| crystal | space group | case | functional | remark | result | measured |
|---|---|---|---|---|---|---|
| CrO4Rb2 | No. 164 | - | r2SCAN | - | magnetic moment 0.00 Bohr magnetons per atom | - |
| Cs2EuMg2Te4 | No. 72 | - | PBE | - | E_form -1.13 eV/atom | - |
| Ac2H6Mo | No. 225 | - | r2SCAN | - | magnetic moment 0.00 Bohr magnetons per atom | - |
| Ag2O8Pd3 | No. 8 | - | PBEsol | - | E_form -0.32 eV/atom | - |
| As2GeMn | No. 122 | - | PBE | - | mass density 4.88 g/cm3; decomposition energy (negative if stable) 167 meV per atom; cohesive energy (E_coh) 3.37 eV/atom | - |
| OPYZn | No. 166 | - | r²SCAN+rVV10 | - | magnetic moment 0.00 Bohr magnetons per atom | - |
| AgGdLi8 | No. 123 | - | r2SCAN | - | calculated electronic band gap 0.00 eV | - |
| KMn2NaO4 | No. 11 | - | r²SCAN+rVV10 | - | E_form -2.06 eV/atom | - |
| CuI2O2Tl4 | No. 72 | - | r²SCAN+rVV10 | - | average volume per atom 28.1 Å³/atom | - |
| AgAuF4 | No. 127 | - | HSE06 | - | calculated electronic band gap 2.63 eV | - |
| CoGa2 | No. 123 | - | r2SCAN | the magnetic order is undecided | maximum on-site magnetic moment 0.38 μ_B; magnetic polarization J 0.00 T; abs(P(E_F)) 0.0 %; min(E_non-FM) − E_FM -1 meV per magnetic atom | - |
| AsFeTi | No. 62 | ISPIN = 1 | r2SCAN | - | mass density 7.40 g/cm3; cohesive energy (E_coh) 4.64 eV/atom; N(E_F) 0.85 per eV per atom | - |
| perovskite CdO3V | No. 62 | - | a study of an altermagnet's splitting in HSE06 (with r²SCAN+U's k-mesh correction) | from a coarse k-mesh | average altermagnetic spin splitting (HSE06) 0.026 eV | - |
| Eu2NO3P | No. 11 | - | r²SCAN+rVV10 | - | maximum on-site magnetic moment 6.80 μ_B; magnetic polarization J 1.69 T; min(E_non-FM) − E_FM 5 meV per magnetic atom | - |
| GdOF | P63/m | - | r2SCAN | - | mass density 6.24 g/cm3; decomposition energy (negative if stable) 185 meV per atom; cohesive energy (E_coh) 6.50 eV/atom | GdOF (phase not stated): density = 7.67 g/cm³ |
| K2TaCl6 | Fm-3m | - | PBE | - | maximum on-site magnetic moment 0.54 μ_B; magnetic polarization J 0.04 T; abs(P(E_F)) 100 %; min(E_non-FM) − E_FM 27 meV per magnetic atom | - |
| Lu2PbSe4 | No. 10 | - | PBEsol | - | PBEsol orientation-averaged coefficient of linear thermal expansion α at 300 K in the full quasiharmonic approximation 14.5 10⁻⁶/K; proportion of the positive thermal expansion contribution cancelled by negative-Grüneisen phonons at 300 K in PBEsol 0.0 % | - |
| Ba3Br2F4 | No. 139 | - | PBE0 | - | average volume per atom 23.7 Å³/atom | - |
| Ac2FeAlO6 | Fm-3m | - | r²SCAN+U | - | E_form -3.26 eV/atom | - |
| Ag2MgZn | No. 225 | - | PBE | - | E_form -0.17 eV/atom | - |
| FeInO5Zn2 | No. 194 | - | r²SCAN+U | - | average volume per atom 11.9 Å³/atom | - |
| CaF12Ta2 | No. 10 | - | r²SCAN+rVV10 | - | magnetic moment 0.00 Bohr magnetons per atom | - |
| Pt3Sb | No. 139 | - | r2SCAN | - | shear modulus of elasticity 46 GPa | - |
| BeH4Li2 | No. 88 | - | r2SCAN | - | electronic dielectric permittivity ε_el (r2SCAN meta-GGA) 2.67 | - |
| Al7Mo3V2Zn8 | No. 139 | - | r2SCAN | - | bulk modulus K 143 GPa | - |
| CuSiTi | No. 62 | - | PBE | - | shear modulus of elasticity 77 GPa; E-modulus 197 GPa | - |
| Cl4MoTl | No. 63 | - | r²SCAN+U+rVV10 | - | average volume per atom 27.9 Å³/atom | - |
| Cu2Te | Fm-3m | - | r2SCAN | - | magnetic moment 0.00 Bohr magnetons per atom | - |
| MgN3SrV | No. 4 | - | PBEsol | - | magnetic moment 0.00 Bohr magnetons per atom | - |
| ClHfLa2N3 | No. 129 | - | PBE | - | magnetic moment 0.00 Bohr magnetons per atom | - |
| Cd3NpPd2 | No. 191 | - | PBE | - | calculated electronic band gap 0.00 eV | - |
| Au3CaCs | No. 221 | - | the learned potential PET-MAD, at its own relaxed structure and not DFT's | - | equilibrium volume predicted by a machine-learned interatomic potential 35.64 Å³/atom; formation energy ΔE_f with structures relaxed and evaluated by a machine-learned interatomic potential -0.229 eV/atom; energy relative to competing phases from a machine-learning potential at its own optimized geometries 364 meV per atom | - |